DFT results

Q: What does DFT-LDA give for Ba2PbSnSe3S (space group Pm, #6) (+2% uniaxial strain along [001])?
A: The computed minimum direct band gap is 1.142 eV.

Task: estimate the r2SCAN meta-GGA result for Ti2Pt2Ni2InAl (space group P-4m2, #115) (at 9 GPa) (remark: without LO-TO splitting).
Answer: ω_max(Γ) 354 cm^-1

Task: estimate the DFT (PBEsol) result for BeZnB (space group F-43m).
Answer: c44 95.14 GPa, direction-averaged ω_p 8.555 eV, product of resistivity and electron mean free path, averaged over directions 6.935 10⁻¹⁶ Ω m², isotropic Poisson ratio (VRH) 0.233, polycrystalline longitudinal elastic wave velocity v_l 7.471 km s⁻¹ and S-wave velocity of the polycrystalline material 4.408 km s⁻¹

Task: estimate the r2SCAN meta-GGA result for chromium diselenide (space group Pa-3, #205).
Answer: density of states N(E) averaged over approximately E_F ± 0.4 eV 0.365 states/eV per atom, spin polarization near E_F 35.11 % and maximum local spin moment 2.843 Bohr magnetons

Task: estimate the DFT (PBEsol) result for SrMgAgSn2 (space group I-4m2, #119) (-1.5% uniaxial strain along [001]).
Answer: computed band-gap energy 0.00 eV

Task: estimate the HSE06 hybrid DFT result for IrRu (space group Pmmn, #59).
Answer: E_form 0.00 eV per atom

Task: estimate the N12 result for ScNi4Cd (space group F-43m, #216) (on the lattice of ScNi4Zn).
Answer: computed band-gap energy 0.00 eV

Task: estimate the DFT (PBEsol) result for LiAgSO4 (space group I-4, #82) (remark: without LO-TO splitting).
Answer: ω_max(Γ) 1063 cm^-1

Task: estimate the r2SCAN meta-GGA result for Gd2AsO2 (space group I4/mmm, #139) (remark: without LO-TO splitting).
Answer: ω_max(Γ) 539 cm^-1

Task: estimate the AM05 result for Zr6Al3CN2 (space group C2/m, #12).
Answer: density of states N(E) averaged over approximately E_F ± 0.4 eV 0.374 states/eV per atom

Q: What does DFT (PBEsol) give for LaAgPt2In2 (space group Cccm)?
A: The E_form is -0.50 eV per atom.

Task: estimate the DFT (PBEsol) result for AgZnGaSe3 (space group Cm, #8).
Answer: lowest zone-center optical phonon frequency (negative if imaginary) 34.78 cm^-1